First-principles data

compound  symmetry  case  theory  remark  result
rhombohedral Ta$_2$W$_3$Ru$_2$  R$\bar{3}$m  -  HSE06 hybrid DFT  -  computed band gap 0.0 eV
triclinic CuCd$_2$As$_2$O$_8$  P$\bar{1}$  -  SevenNet-l3i5 (machine-learned potential)  -  volume 15 Å³/atom
Zr4GaC2P  P-6m2  -  MS-PBEl  -  density of states within about 0.2 eV of the Fermi level 0.388 states/eV per atom
rhombohedral ScIn$_2$YN$_4$  R3m  -  DFT-LDA  -  volume 12 Å³/atom
monoclinic AgBa$_2$Br$_5$  C2/c  fixed AgPb$_2$Br$_5$ cell  r2SCAN meta-GGA  -  mean distance to the nearest neighbour 2.939 Å; mean distance from the Ba site to its 8 nearest neighbours 3.235 Å
tetragonal Li$_2$BaTe$_2$  I4/mmm  -  MACE-MPA-0 (machine-learned potential)  -  formation energy -1.3 eV/atom
tetragonal Na$_2$AuH$_5$  I4mm  -  DFT (PBEsol)  -  static dielectric constant 8
Ca4Zn  I4/mmm  -  r2SCAN+SOC  -  density of states within about 0.4 eV of the Fermi level 0.921 states/eV per atom
CsNa2RhCl6  R-3  -  HSE06 hybrid DFT  -  computed smallest direct gap 3.777 eV
SC16 gallium arsenide  Pa$\bar{3}$  -  DFT (PBEsol)  -  energy relative to the zinc blende structure 122.4 meV/atom
trigonal Co$_2$Zn$_2$Ge  P$\bar{3}$m1  -  r2SCAN-L  doubtful: the average over energy may be far from the value at the Fermi level itself, and can even change the other way  density of states within about 0.2 eV of the Fermi level 0.642 states/eV per atom
tetragonal NaK$_2$Br$_3$  I4/mmm  -  HSE06 hybrid DFT  -  computed smallest direct gap 5.369 eV; hole mass (harmonic mean over directions) 1.487 m_e
SrEuIr4Ge4  Cmmm  -  MACE-MPA-0 (machine-learned potential)  without LO-TO splitting  highest zone-center phonon frequency 228 cm-1
monoclinic La$_2$Lu$_2$S$_4$TeSe  C2  -  r2SCAN meta-GGA  -  mean electron effective mass 0.56 m_e
KLi2Sb  Pmmn  -  PBEsol+D3  -  mean electron effective mass 0.28 m_e
orthorhombic Ta$_2$NbC$_3$  Immm  -  SG4  -  volume 11 Å³/atom